Computed values

| Compound | Space group | Method | Remark | Hole conductivity effective mass (directional harmonic mean) [m0] |
|---|---|---|---|---|
| Al$_2$Ga$_2$N$_3$P | Pm | DFT-PBEsol | doubtful: the gap is so narrow that the bands may be inverted | 0.333 |
| Ti2N2O | Cmc21 | DFT-PBE | doubtful | 1.827 |